Computed values

rhombohedral Ta2HSe4 (space group No. 160) / r²SCAN (remark: the magnetic order is undecided) / net spin moment: 0.11 μB/atom
cubic Rh6Sc2C (space group No. 225) / r²SCAN / net spin moment: 0.00 μB/atom